When the gas-phase dissociative electron attachment e⁻ + Sb(SiMe3) → Sb + SiMe3⁻ is calculated with r2SCAN-D4//ωB97X-D3(BJ) (remark: not checked against measurements), the thermodynamic threshold energy at 0 K is 1.57 eV.

When CH3C(CH3)N(a) → CH3C(CH2)N(a) + H(a) on the Si-terminated (110) face of Mo3Si is calculated with harmonic transition-state theory on rev-vdW-DF2 (remark: this method missed its lab check on barriers), the log₁₀ of the forward rate constant kf (s⁻¹) at 200 °C is 2.8, the log₁₀ of the forward rate constant kf (s⁻¹) at 300 °C is 4.4, the log₁₀ of the forward rate constant kf (s⁻¹) at 400 °C is 5.6 and the log10 kb (s⁻¹ per site, unit coverages) at 300 °C is 6.9.

We ran detailed balance with unit sticking on rev-vdW-DF2 on CH3I on Al/Rh-terminated RhAl(110) (remark: this method missed its lab check on binding energies) and found that its log10 of the rate constant for desorption in s⁻¹ at 200 °C is 6.1, its log10 of the rate constant for desorption in s⁻¹ at 300 °C is 7.6 and its log10 of the rate constant for desorption in s⁻¹ at 400 °C is 8.6.

We ran B3LYP-D4/C-PCM on the transition state in the aqueous cleavage of the Si-N bond of Si(CH3)3-NHSiH3 (a cluster model of SiCN) by F⁻ (3 further explicit waters, etchant at 1 mol/L, direct path with no adduct; at this point: Si-F forms, Si-N breaks and H transfer) and found that its Si–N_LG distance (LG: leaving group) is 2.021 Å, its magnitude of the imaginary frequency ν‡ is 1014 1/cm, its length of the forming Si–F bond is 1.885 Å and its entering group–reaction centre–leaving group angle is 177 °.

When P42/nmc tetragonal Hf0.5Zr0.5O2, Ga on 6.25% of cation sites, compensating O vacancies on 1.56% of O sites (epitaxial constraint: polar phase (001), biaxial strain -1%, orientation of lowest energy for this phase, 1 SQS, Hf15Zr15Ga2O63) is calculated with r2SCAN+rVV10, the effective CN of Ga is 4.0, the mean bond length of gallium atoms is 1.886 Å, the effective CN of Hf is 6.4, the mean bond length of hafnium atoms is 2.122 Å, the effective CN of Zr is 6.6 and the mean bond length of zirconium atoms is 2.143 Å.

We ran PW6B95-D3(BJ)//ωB97X-D3(BJ) on the gas-phase oxidative addition of H2 to Ru(CO)3 to form RuH2(CO)3 (remark: the same calculation in ωB97M-V missed its lab check on activation energies) and found that its ΔHTS (298 K, singlet, step 2 of 2, vs. separated reactants) is -67.5 kJ mol⁻¹.

When (0001) cleavage through a layer of substitutional S on Ru sites in hexagonal Ru (P63/mmc, #194) (Γ_S = 3.95 nm⁻² (1 per 4 primitive 2D cells), cell charge q = 0, cleaved between atomic planes spaced by 2.13 Å) is calculated with r2SCAN (remark: not checked against measurements), the change in unrelaxed cleavage energy per S atom with respect to the pristine crystal is -2.38 eV, the σ_max of the rigid traction–separation curve is 29.5 GPa and the change in peak cohesive stress (σ_max − σ_max,pure)/σ_max,pure is -25.5 %.

When a substrate-free Hf0.5Zr0.5O2 film 8 cation layers thick, cut parallel to the (-101) plane of the monoclinic P21/c crystal (2 H2O adsorbed on each side of the slab per 35 Å² cell, alternating Hf and Zr cation planes) is calculated with r2SCAN+rVV10 (remark: not checked against measurements; sensitive to the arrangement of H), the abs(E_vac(top face) − E_vac(bottom face)) is 0.00 eV and the ionisation energy minus that of the adsorbate-free film (taken from the bulk valence band edge, mean of both sides) is -0.10 eV.

When aqueous [Hf(C4H3O6)(OH)3(H2O)]²⁻ (distorted octahedral, singlet, ligand bound by 1 alcohol O and 1 carboxyl O, protonated at alcohol O; ligand, in any protonation state: L-tartrate) is calculated with ωB97M-V/SMD//B3LYP-D4 with no outer waters, the partial charge on Hf from IAO population analysis is 1.68 e, the intrinsic atomic orbital charge on the L-tartrate ligand is -2.18 e, the mean IAO partial charge on the OH ligands is -0.53 e, the net charge on the water ligand from IAO population analysis is 0.07 e and the charge of the most positive hydrogen atom in the intrinsic atomic orbital basis is 0.420 e.

When tetragonal Os2Al3 (I4/mmm, #139) is calculated with RPBE (remark: not checked against measurements), the SF, summed over both spins is 19.2 Å⁻², the mean Fermi velocity vF is 5.76 ×10⁵ m/s and the density of states at the Fermi level is 0.348 states/(eV atom).

When CH3CHCH* → CH3CCH* + H* on the Mo/Si-terminated (110) surface of tetragonal MoSi2 is calculated with r2SCAN+rVV10//rev-vdW-DF2 (remark: the same calculation in rev-vdW-DF2 missed its lab check), the reaction barrier measured from the adsorbed reactant is 0.20 eV.

When a free-standing h-BN monolayer with one NH3 molecule on it and a four-atom pore (one N and its three neighbours removed) whose 6 edge atoms are replaced by O is calculated with r2SCAN+rVV10, the ZPE correction (permeation TS minus free-gas reference) is 0.151 eV.